Computed values

MS0 predicts that La3GaO (space group R-3m) has a density of states within about 0.4 eV of the Fermi energy of 0.653 states/eV per atom.

v2-sregTM gives the Zr4Ru(101) surface (space group I4/m) (t_film = 12.1 Å) a density of states within about 0.2 eV of the Fermi energy of 1.079 states/eV per atom.

r2SCAN+rVV10 predicts that Pb substituting for Ga (site 2 of 2) in InGaSe2 (space group Pmm2) (1 in 8) (remark: doubtful: it includes the strain energy of another functional's geometry) has a substitutional energy of 1.4 eV.

DFT-HSE06 gives the (010) surface of Cu2HgSiS3Se (space group Cm) (3.9 Å film) an E_vac − E_VBM of 6.4 eV.

DFT (LDA) predicts that the KGeO6I(11-20) surface (space group P312) (t_film = 7.6 Å) has a calculated direct band gap of 1.160 eV.

DFT (LDA) predicts that Zn replacing Mo in alpha-MoB2 (1/8 substitution) (remark: doubtful: it includes the strain energy of another functional's geometry) has a substitutional energy of 2.0 eV.

DFT-r2SCAN gives the Hf2TaRu(110) surface (space group P4/mmm) (t_film = 6.8 Å) a calculated electronic band gap of 0.0 eV.

vdW-DF3-opt2 predicts that a neutral vacant Ru site in a sheet of RuS (simulation box of 36 atoms) has a density of states within about 0.4 eV of the Fermi energy of 0.333 states/eV per atom.

DFT-PBEsol gives a slab cut parallel to the (10-10) plane of Ba2LaAg6 (t_film ≈ 7 Å, surface ∥ parent {11-20}_hex) a unit-cell edge length a of 3.962 Å, a b of 8.315 Å, a mean nearest-neighbour (NN) spacing of 2.892 Å and a distance between the outermost atomic planes of 4.625 Å.

PET-OMat-S (machine-learned potential) gives YAgIn (space group P-62m) a volume per atom of 24 Å3/atom.

r2SCAN+SOC gives the AuAg4(101) surface (space group I4/mmm) (t_film = 8.5 Å) a density of states within about 0.2 eV of the Fermi energy of 0.294 states/eV per atom.

DFT-r2SCAN gives the Cd3S2Te(100) surface (space group Imm2) (t_film = 4.3 Å) a calculated direct band gap of 2.504 eV.

DFT-PBEsol predicts that a slab cut parallel to the (001) plane of RbAgS3 (~10 Å thick, indexed on the ordered crystal's axes, outermost S replaced by O) has a CBM depth below vacuum of 3.0 eV.

WC predicts that AgAlTe2 (space group I-42d) has a calculated widest gap in the density of states around E_F of 1.059 eV and a calculated ε(lowest unoccupied) − ε(highest occupied) of 1.059 eV. When it is measured, the band gap is 2.27 eV.

MACE-MPA-0 (machine-learned potential) predicts that Ca2Pd3Si (space group R-3m) has a ΔE_f of -0.8 eV per atom.

DFT-PBEsol gives a (100) film of VZnGa2 (about 9 Å thick, with Mo for the outermost V) a mean nearest-neighbour (NN) spacing of 2.564 Å, a distance between the outermost atomic planes of 7.567 Å and a substituent–host nearest-neighbor distance in the film of 2.522 Å.